Simulation summary

WPCl, two-dimensional structure, in-plane εxx = εyy = +1% by PBE (remark: doubtful) -> conduction band minimum below the vacuum level 5.5 eV
HfTi in Pm-3m, cubic by PET-OMAD-S (machine-learned potential) -> heat of formation 0.1 eV/atom
CoCu₂Al₂ in R3m, rhombohedral, (0001) in-plane biaxial strain of +1% by PET-OMat-S (machine-learned potential) -> total energy per atom referenced to zero strain 1.788 meV/atom, mean in-plane stress (negative in compression) 2.129 GPa
CoNiCu in P3m1, trigonal by r2SCAN -> DOS within ~0.2 eV of EF 0.884 states/eV per atom, mean carrier speed at the Fermi energy 3.493 10⁵ m/s, spin polarization near the Fermi level -67.67 %, maximum site-projected spin moment 1.968 Bohr magnetons